Formula	Space group	Method	Remark	Energy relative to the CsCl-type phase [meV atom⁻¹]
CsI	P63/mmc	LDA	-	115.8
L10 PdCu	P4/mmm, no. 123	WC	doubtful: it includes the strain energy of another functional's geometry	0.82